Computed values

interstitial H in amorphous Ga-Zn oxide (Ga:Zn = 5:1), 32 sampled sites that can trap electrons, Fermi level at the conduction band minimum by HISS (remark: a learned potential made the glass) → fraction of sites where charge state -1 has the lowest formation energy 78 %, fraction of sites where charge state +1 has the lowest formation energy 22 %